First-principles data

Within r²SCAN, amorphous HfO2-Ta2O5 (molar ratio 94.7:5.3) (remark: a learned potential made the glass) is found to have a static dielectric constant of 19.7.
glassy AsSe (atomic ratio As:Se = 8:92) was studied in r²SCAN (remark: a learned potential made the glass), where its static dielectric constant equals 9.15.
glassy Ta₂₆.₉Sc₂.₃O₇₀.₈ was studied in r²SCAN (remark: a learned potential made the glass), where its static dielectric constant equals 18.0.
amorphous In64Mg22Sn14 oxide was studied in r²SCAN (remark: a learned potential made the glass), where its static dielectric constant equals 15.5.
glassy Al₂₃.₇Hf₉.₂Sc₅.₃O₆₁.₈ was studied in r²SCAN (remark: a learned potential made the glass), where its static dielectric constant equals 12.8.
amorphous Si49Hf31Al20 oxynitride with 25% N was studied in r²SCAN (remark: a learned potential made the glass), where its static dielectric constant equals 9.98.
Within r²SCAN, amorphous Zr48La29Si23 oxide (remark: a learned potential made the glass) is found to have a static dielectric constant of 17.6.
glassy SiN:H (31 at.% Si, 42 at.% N and 27 at.% H, 2.203 g/cm3) was studied in r²SCAN (remark: a learned potential made the glass), where its static dielectric constant equals 5.90.
glassy Si₂₃Ca₁₇.₄O₅₁.₈N₇.₇ was studied in r²SCAN (remark: a learned potential made the glass), where its static dielectric constant equals 8.93.
glassy Sn₁₇.₆Ga₈.₅Si₆.₃Al₂.₈O₆₄.₈ was studied in r²SCAN (remark: a learned potential made the glass), where its static dielectric constant equals 12.3.
Within r²SCAN, glassy Sn₂₂.₂Zn₁₃.₄In₂.₇O₆₁.₈ (remark: a learned potential made the glass) is found to have a static dielectric constant of 14.8.
glassy Ta₁₆.₉Al₁₆.₃O₆₆.₈ was studied in r²SCAN (remark: a learned potential made the glass), where its static dielectric constant equals 12.2.
Within r²SCAN, glassy Si₁₂.₇Ta₁₂.₄La₇.₅O₆₇.₅ (remark: a learned potential made the glass) is found to have a static dielectric constant of 12.0.
amorphous Zr90La10 oxynitride with 39% N was studied in r²SCAN (remark: a learned potential made the glass), where its static dielectric constant equals 28.4.
Within r²SCAN, glassy Zr₁₈.₇Hf₁₀.₈Nb₃.₃O₆₇.₂ (remark: a learned potential made the glass) is found to have a static dielectric constant of 21.6.
glassy Ta₂₂.₁Nb₄.₄Al₂.₉O₇₀.₆ was studied in r²SCAN (remark: a learned potential made the glass), where its static dielectric constant equals 18.9.